DFT results

| Compound | Case | Method | Remark | Minimum energy thermochemically required for the reaction at 0 K [eV] |
|---|---|---|---|---|
| gas-phase ion-pair formation e⁻ + CH2=C=CH2 → CH2C≡CH⁺ + H⁻ + e⁻ | parent molecule: allene | PBE0-D3(BJ)//ωB97X-D3(BJ) | not checked against measurements | 11.96 |